r2SCAN run on AlN [F-43m], in tension along [111], other stresses relaxed finished: true stress at 15% tensile strain = 43.2 GPa, true stress at 16.2% tensile strain = 42.4 GPa, true stress at 17.5% tensile strain = 40.7 GPa
PBEsol run on NbN [Fm-3m, #225], constant hydrostatic P = 4 GPa, tension ∥ [111], other σij relaxed, σ and ε referenced to the state under P alone (remark: in r2SCAN the structure is unstable, or nearly so, even before it's strained) finished: true stress at 57.5% tensile strain = 105.7 GPa, true stress at 60% tensile strain = 103.5 GPa
r2SCAN run on TiSi2 [P6222, #180], C40 phase, under uniaxial tensile stress along [0001] finished: true stress at 1% tensile strain = 3.93 GPa, true stress at 2.5% tensile strain = 9.39 GPa, true stress at 5% tensile strain = 17.2 GPa, true stress at 7.5% tensile strain = 23.5 GPa, true stress at 10% tensile strain = 28.2 GPa
r2SCAN run on SnCu3 [Pmmn, #59], D0a, b < c < a, uniaxial tension along [001], other stresses relaxed finished: true stress at 1% tensile strain = 0.79 GPa, true stress at 2.5% tensile strain = 1.88 GPa, true stress at 5% tensile strain = 3.52 GPa, true stress at 7.5% tensile strain = 4.96 GPa, true stress at 10% tensile strain = 5.88 GPa, true stress at 12.5% tensile strain = 6.38 GPa
r2SCAN run on GaN [F-43m, #216], stretched along [111], otherwise unconstrained finished: true stress at 1% tensile strain = 3.79 GPa, true stress at 2.5% tensile strain = 9.26 GPa, true stress at 5% tensile strain = 17.8 GPa, true stress at 7.5% tensile strain = 25.3 GPa, true stress at 10% tensile strain = 31.1 GPa, true stress at 12.5% tensile strain = 34.4 GPa
r2SCAN run on Cu [Fm-3m, #225], ordered alloy with Sc substituting for 1 of 16 Cu atoms, Cu15Sc, no net charge, symmetry Im-3m, stretched along [110], other stresses zero finished: true stress at 7.5% tensile strain = 3.85 GPa, true stress at 10% tensile strain = 2.65 GPa
RPBE run on PtSi [Pnma, #62], MnP-type phase, cell edges b < a < c, stretched along [001] with zero transverse and shear stresses (remark: in r2SCAN the structure is unstable, or nearly so, even before it's strained) finished: true stress at 13.8% tensile strain = 14.2 GPa, true stress at 14.4% tensile strain = 14.2 GPa, true stress at 15% tensile strain = 5.74 GPa
RPBE run on Sn4Ni3 [C2/m, #12], Ni3Sn4 structure type (b < c < a, β = 105°), uniaxial-stress tensile loading along [001] finished: true stress at 1% tensile strain = 1.05 GPa, true stress at 2.5% tensile strain = 2.39 GPa, true stress at 5% tensile strain = 4.10 GPa, true stress at 7.5% tensile strain = 5.08 GPa, true stress at 8.8% tensile strain = 5.32 GPa, true stress at 10% tensile strain = 5.36 GPa
r2SCAN run on TiN [Fm-3m], ordered alloy with Hf on 1 of 8 Ti sites, neutral Ti7HfN8 cell of symmetry Fm-3m, in tension along [100], other stresses relaxed finished: true stress at 1% tensile strain = 5.18 GPa, true stress at 2.5% tensile strain = 11.9 GPa, true stress at 5% tensile strain = 21.0 GPa, true stress at 7.5% tensile strain = 27.4 GPa, true stress at 10% tensile strain = 31.4 GPa, true stress at 12.5% tensile strain = 33.0 GPa
PBEsol run on PtAl2 [Fm-3m], fluorite-type structure, under a constant hydrostatic pressure of 4 GPa, in tension along [111], other stresses relaxed, stress and strain counted from the hydrostatic state (remark: past the first instability in r2SCAN) finished: true stress at 15% tensile strain = 13.5 GPa, true stress at 17.5% tensile strain = 14.7 GPa, true stress at 20% tensile strain = 15.7 GPa, true stress at 22.5% tensile strain = 17.0 GPa, true stress at 25% tensile strain = 18.3 GPa, true stress at 27.5% tensile strain = 19.2 GPa
r2SCAN run on W [Im-3m, #229], ordered alloy with Ir substituting for 1 of 16 W atoms, neutral W15Ir supercell, space group Pm-3m, uniaxial tension along [100], transverse stresses relaxed finished: true stress at 15% tensile strain = 25.0 GPa
r2SCAN run on InP [P63mc], wurtzite structure, in tension along [10-10], other stresses relaxed finished: true stress at 1% tensile strain = 0.93 GPa, true stress at 2.5% tensile strain = 2.32 GPa, true stress at 5% tensile strain = 4.57 GPa, true stress at 7.5% tensile strain = 6.70 GPa, true stress at 10% tensile strain = 8.62 GPa, true stress at 12.5% tensile strain = 10.3 GPa
PBEsol run on Si2N2O [Cmc21, #36], sinoite, cell setting a > b > c, stretched along [001] with the remaining stresses relaxed finished: true stress at 15% tensile strain = 40.5 GPa, true stress at 17.5% tensile strain = 44.4 GPa, true stress at 20% tensile strain = 46.5 GPa, true stress at 21% tensile strain = 46.6 GPa, true stress at 22.5% tensile strain = 46.3 GPa, true stress at 25% tensile strain = 43.4 GPa
PBEsol run on ZnTe [F-43m], in tension along [110], other stresses relaxed finished: true stress at 1% tensile strain = 0.65 GPa, true stress at 2.5% tensile strain = 1.55 GPa, true stress at 5% tensile strain = 2.92 GPa, true stress at 7.5% tensile strain = 4.09 GPa, true stress at 10% tensile strain = 5.10 GPa, true stress at 12.5% tensile strain = 5.92 GPa
r2SCAN run on MgF2 [P42/mnm], rutile-type structure, in tension along [100], other stresses relaxed finished: true stress at 15% tensile strain = 12.6 GPa, true stress at 17.5% tensile strain = 14.3 GPa, true stress at 20% tensile strain = 15.7 GPa, true stress at 22.5% tensile strain = 16.5 GPa, true stress at 25% tensile strain = 16.9 GPa, true stress at 27.5% tensile strain = 16.9 GPa
r2SCAN run on NiSi2 [Fm-3m, #225], CaF2-type, under uniaxial tensile stress along [110] (remark: past the first instability in r2SCAN) finished: true stress at 17.5% tensile strain = 21.0 GPa, true stress at 20% tensile strain = 22.5 GPa, true stress at 22.5% tensile strain = 23.2 GPa, true stress at 25% tensile strain = 22.8 GPa, true stress at 27.5% tensile strain = 19.2 GPa
RPBE run on SnBaO3 [Pm-3m, #221], cubic perovskite, ideal tensile test along [111], cell free to relax under zero stress in the other components (remark: past the first instability in r2SCAN) finished: true stress at 12.5% tensile strain = 19.4 GPa, true stress at 15% tensile strain = 21.8 GPa, true stress at 17.5% tensile strain = 23.7 GPa, true stress at 20% tensile strain = 25.1 GPa, true stress at 22.5% tensile strain = 26.3 GPa, true stress at 25% tensile strain = 27.4 GPa
RPBE run on NbC [Fm-3m, #225], stretched along [110], otherwise unconstrained finished: true stress at 1% tensile strain = 4.44 GPa, true stress at 2.5% tensile strain = 10.8 GPa, true stress at 5% tensile strain = 19.8 GPa, true stress at 7.5% tensile strain = 27.6 GPa
RPBE run on HfO2 [Pca21, #29], polar o-phase (b < c < a setting), uniaxial tensile stress along [010], lateral stresses relaxed finished: true stress at 1% tensile strain = 3.16 GPa, true stress at 2.5% tensile strain = 7.96 GPa, true stress at 5% tensile strain = 15.9 GPa, true stress at 7.5% tensile strain = 23.6 GPa, true stress at 10% tensile strain = 30.4 GPa, true stress at 11.2% tensile strain = 32.8 GPa
RPBE run on Co [P63/mmc], in uniaxial strain normal to (0001), lateral lattice held (remark: past the first instability in PBEsol) finished: true stress at 12% tensile strain = 27.0 GPa, true stress at 15% tensile strain = 29.8 GPa, true stress at 18% tensile strain = 31.5 GPa, true stress at 21% tensile strain = 32.4 GPa, true stress at 24% tensile strain = 32.6 GPa, true stress at 27% tensile strain = 32.4 GPa
r2SCAN run on Ru [P63/mmc, #194], ordered alloy with Zn substituting for 1 of 16 Ru atoms, Ru15Zn (P-6m2), uncharged cell, stretched in the [0001] direction with all other strains free to relax (remark: run without spin, though a magnetic state lies lower at the highest stress) finished: true stress at 1% tensile strain = 4.83 GPa, true stress at 2.5% tensile strain = 11.5 GPa, true stress at 5% tensile strain = 21.1 GPa, true stress at 7.5% tensile strain = 27.9 GPa, true stress at 10% tensile strain = 30.7 GPa, true stress at 12.5% tensile strain = 31.4 GPa